crystal & space group & case & theory & surface energy [J/m²] \\
\hline
(0 0 1) monoclinic FrCdI$_3$ surface & C2/m, no. 12 & 6.1 Å thin film & r2SCAN & 0.1 \\
(0 0 1) lacunar spinel Ti$_4$GaS$_8$ surface & - & 9.8 Å thin film & PBEsol & 0.3 \\